First-principles data

OH/Ir(111), 1.03 nm² cell | rev-vdW-DF2 (remark: at best metastable in rev-vdW-DF2; lies above a mixture of thinner and denser layers in rev-vdW-DF2) | work function (3.9 per nm²): 5.50 eV | mean Bader charge per adsorbate (3.9 per nm²): -0.40 e | work function (9.7 per nm²): 5.87 eV | mean Bader charge per adsorbate (9.7 per nm²): -0.39 e
CoCl on Si-terminated CoSi2(111) | rev-vdW-DF2 | shortest bond from adsorbate Co to surface Si: 2.24 Å | shortest bond from adsorbate Co to surface Co: 2.50 Å | shortest bond from adsorbate Cl to surface Si: 2.27 Å | Co-Cl bond length within the adsorbate: 2.30 Å
near-interfacial oxygen vacancy in the HfO2/Si(001) system, 1.0 Å into the amorphous HfO2 from interface 2, the lower (001) face of Si against HfO2, at a site bonded to 1 Hf + 1 Si | HSE06 (remark: one site in one model; shallow levels aren't counted) | stable charge with the Fermi level at the VBM of Si: 1 e | stable charge with the Fermi level at the CBM of Si: 0.00 e
Al3Sc (#221), Sc interstitial, in an open site, not as a dumbbell, lowest such form found | r²SCAN + dilute-defect thermodynamics (remark: not checked against measurements) | effective (Arrhenius) formation energy at 300 °C (stoichiometric crystal): 4.51 eV | effective (Arrhenius) formation energy at 300 °C (0.2 at.% excess Al): 5.79 eV | effective (Arrhenius) formation energy at 300 °C (0.2 at.% excess Sc): 3.18 eV
Mg at the Σ5(001) twist GB in fcc Cu, substituting for Cu, 3.13 solute atoms per nm² | LAK + Landauer transport (remark: the same calculation in r2SCAN missed its lab check on pure metals' clean boundaries; may not be converged) | specific resistance added to the clean boundary's: 0.026 fΩ m² | specific resistance: 0.182 fΩ m² | mean electron reflection probability: 16.7 % | Landauer conductance per area: 0.9193 ×10¹⁵ S/m²
gaseous Co(CO)2(NO)(CNMe)⁺, doublet, cation of: dicarbonyl(methyl isocyanide)(nitrosyl)cobalt | ωB97X-D3(BJ) | Hirshfeld charge on the Co atom: 0.17 e | Hirshfeld charge on each carbonyl ligand: 0.17 e | Hirshfeld charge on the nitrosyl ligand: 0.16 e | Hirshfeld charge on the methyl isocyanide ligand: 0.33 e | Hirshfeld spin population on the Co atom: 1.72 | lowest Hirshfeld spin population on one carbonyl ligand: 0.01
wet-etch step in which HF and H3O⁺ in water jointly break the Sc-O bond of the Sc2O3 cluster model Sc(OH)2(H2O)-OSc(OH)2(H2O), 3 further explicit waters, etchant at 1 mol/L, its parts already together, a path on which the metal first binds the new group | LC-ωPBE-D3(BJ)/SMD//B3LYP-D4 (remark: this method missed its lab check; the change with temperature is unreliable; the metal has fewer neighbors than in many solids, so may react far more easily than its film; the metal may hold too few waters; ωB97M-V's barriers on metals are below measured ones; forms with a further bridge, which can be much lower, were left out) | log10 of the Eyring rate per bond in s⁻¹ (80 °C, 1 mol/L of preassociated etchant): 4.5
amorphous InGaZnO4 of low density (5.24 g/cm³), In atom (neighbours O at 1.99, 2.05, 2.10 and 2.14 Å; nearest metal In at 3.16 Å; 4.4 Å from the defect) at an O vacancy (charge +1; the missing O was bonded to 2 In and 2 Zn; nearest metals In at 2.2 Å, Zn at 2.4 Å, In at 2.5 Å, Zn at 2.6 Å and Ga at 3.7 Å) | r2SCAN (remark: not checked against measurements; a learned potential made the glass; this method's Ga and In couplings were 30 to 70% too small in two measured radicals; the isotropic part lacks core polarization; this form is never the stable one in HSE06) | isotropic ¹¹⁵In hyperfine coupling: 83.9 MHz | principal ¹¹⁵In hyperfine value (smallest in size): 81.2 MHz | principal ¹¹⁵In hyperfine value (middle in size): 81.8 MHz | principal ¹¹⁵In hyperfine value (largest in size): 88.7 MHz
alpha-quartz GeO2 (P3121), F on O's site, charge 0, spin 1/2, about C1 symmetry, nucleus: O with 2 Ge at 1.73 to 1.78 Å, 1.78 Å from the atom with the most spin | PBEsol on HSE06 geometries (remark: this charge is never the stable one) | isotropic ¹⁷O hyperfine coupling a: -83.6 MHz | axial ¹⁷O hyperfine coupling b (A∥ = a + 2b): -13.1 MHz | quadrupole coupling eQVzz/h of ¹⁷O: -7.33 MHz | net spin on the atom (in its Voronoi cell): 0.087 electrons
gaseous SnH(NH2), name: amidohydridotin | ωB97M-V//ωB97X-D3(BJ) | change in the cation's energy on relaxing from the neutral's geometry: -0.29 eV | change in the anion's energy on relaxing from the neutral's geometry: -0.17 eV
a-SiO2 with OH:Si = 1:6 (Si36O75H6 cell), one NH3 molecule, at one cell's lowest site, centred 2.52 Å from the nearest atom of the undisturbed glass, closest contact N to H 1.65 Å | r²SCAN on r²SCAN+rVV10 geometries (remark: not checked against measurements; the glass is a bond-switching model) | solution energy (from the free gas, negative if bound): -0.56 eV
hydroxylated monoclinic ZrO2(-111) surface (4.5 bridging OH/nm²), Si atom (bonded to 3 C and Cl) of intact adsorbed SiMe3Cl, coverage 0.75 per nm² | HSE06 ΔSCF on r²SCAN+rVV10 geometries (remark: its lab check passed, but had no case like this; at best metastable, as a reacted form is lower) | core-level Si 2p3/2 binding energy (from the vacuum level of the adsorbate-free surface, calibrated to one measured line): 106.49 eV
an isolated pair of neutral V and Nb atoms, lowest electronic state found | scalar-relativistic r²SCAN | highest occupied orbital energy (1.2 Å apart): -3.28 eV | highest occupied orbital energy (1.3 Å apart): -2.74 eV | highest occupied orbital energy (1.4 Å apart): -2.42 eV | highest occupied orbital energy (1.5 Å apart): -3.34 eV | highest occupied orbital energy (1.6 Å apart): -3.57 eV | highest occupied orbital energy (1.8 Å apart): -3.98 eV
bare Mo(110), surface Mo atom (bonded to H and 10 Mo, and to Si of the adsorbate; level with the adsorbate-free surface's top heavy atom; one of 3 alike) beside the adsorbed product of the step SiH4 → SiH3* + H*, coverage 0.89 per nm² | r²SCAN ΔSCF on r²SCAN+rVV10 geometries (remark: its lab check passed, but had no case like this; the product may have lower forms) | core-level Mo 3d5/2 binding energy (from the Fermi level, calibrated to one measured line): 227.66 eV | core-level Mo 3d5/2 binding-energy shift (relative to the substrate's own line): -0.24 eV | initial-state part of the Mo 3d5/2 shift (relative to the substrate's own line): -0.20 eV | final-state (screening) part of the Mo 3d5/2 shift (relative to the substrate's own line): -0.04 eV
the product complex of the gas-phase ligand exchange MoO2Br2 + Al(C2H5)3 → MoO2(C2H5)Br + Al(C2H5)2Br, singlet | ωB97X-D3(BJ) | Al-Br distance (bond that the reaction forms): 2.44 Å | Al-Br Mayer bond order (bond that the reaction forms): 0.57
α-Al2O3, Sb-on-Al substitution, charge +1, spin 1/2, about C3 symmetry, nucleus: Al with 6 O at 1.81 to 1.98 Å, 2.93 Å from the atom with the most spin, mean of 3 alike | DD-PBE0 on HSE06 geometries (remark: this charge is never the stable one; the isotropic part lacks core polarization) | isotropic ²⁷Al hyperfine coupling a: -4.06 MHz | axial ²⁷Al hyperfine coupling b (A∥ = a + 2b): 0.38 MHz
gas-phase ion-pair formation e⁻ + EtPO3H2 → PO(OH)2⁻ + C2H5⁺ + e⁻, parent molecule: ethylphosphonic acid | CCSD(T)//ωB97X-D3(BJ) (remark: not checked against measurements) | thermochemical threshold energy at 0 K: 9.59 eV
atomic H on the Si-terminated tetragonal WSi2(112) surface, 1.2 H atoms/nm², most stable site | RPBE on rescaled rev-vdW-DF2 geometries (remark: the same calculation in rev-vdW-DF2 missed its lab check on pure metals) | adsorption energy (H taken from gaseous ½ H2, negative if exothermic): -0.56 eV
interstitial Ba in organosilicate glass (SiCOH) with a methyl-to-Si ratio of 1, charge 0, mean over cells' lowest sites | PBEsol on r²SCAN geometries (remark: not checked against measurements; the glass is a bond-switching model) | solution energy (against bulk Ba): 0.10 eV | solution energy (against a free Ba atom): -2.02 eV
gas-phase reaction GaCl2(dmp) → GaCl2 + dmp, dmp: 3-dimethylaminopropyl | ωB97M-V//PBE0-D3(BJ) (remark: not checked against measurements) | bond dissociation enthalpy at 298 K: 408.5 kJ/mol | Gibbs energy of reaction at 298 K and 1 bar: 343 kJ/mol | Gibbs energy of reaction at 500 K and 1 bar: 297 kJ/mol | Gibbs energy of reaction at 700 K and 1 bar: 253 kJ/mol
clean Ru(0001) vs. AlN(0001) with 75% of the surface Al atoms terminated by NH2 and 25% by NH3, initial uptake of tricarbonyl(trimethylenemethane)ruthenium after the inhibitor butanal (100 Pa; a layer with a one-molecule gap in each cell wherever it stays), precursor at 10 Pa | transition-state theory on optB88-vdW//r²SCAN+rVV10 (no better than guessing on published processes) (remark: r2SCAN+rVV10 missed its lab check on sticking probabilities; first steps on ideal surfaces, not a film's selectivity; this approach missed its lab check on selectivity; uptake on AlN is rough; uptake on Ru(0001) is rough) | log10 of the uptake rate on Ru(0001) over that on AlN (150 °C): 12.8 | log10 of the uptake rate on Ru(0001) over that on AlN (250 °C): 10.3 | log10 of the uptake rate on Ru(0001) over that on AlN (350 °C): 8.6
Si(110), with one H on each top Si atom, etch step (*Si)(*SiH)2SiH + HF(g) → (*Si)(*SiH)2SiF + H2(g) (HF replacing H), 1.25 nm² cell | r²SCAN+rVV10 (remark: not checked against measurements) | adsorption energy before reaction (negative if bound): -0.13 eV | reaction energy (from the separated reactants to the separated products): -1.01 eV | reaction energy (from the separated reactants to the adsorbed products, before desorption): -1.04 eV | desorption energy of the gaseous product: 0.03 eV
Gd–Ce co-doped polar o-phase HfO2 (Pca2_1) with Gd on 6.25% and Ce on 3.12% of cation sites, compensated by vacancies on 1.56% of O sites, stress-free, one quasi-random Hf29Gd2CeO63 cell, single domain, axis 1 the long one and 3 along the polarization as counted from fluorite | HSE06 (remark: not checked against measurements) | elastic constant C44: 88 GPa | elastic constant C55: 76 GPa | elastic constant C66: 114 GPa
alpha-quartz SiO2, Cu interstitial neighboring a C-on-O substitution, charge 0, spin 1/2, about C1 symmetry, nucleus: O with 2 Si at 1.61 to 1.63 Å, 2.79 Å from the atom with the most spin | PBEsol on HSE06 geometries | isotropic ¹⁷O hyperfine coupling a: -2.59 MHz | axial ¹⁷O hyperfine coupling b (A∥ = a + 2b): -3.58 MHz | quadrupole coupling eQVzz/h of ¹⁷O: -4.90 MHz | net spin on the atom (in its Voronoi cell): 0.022 electrons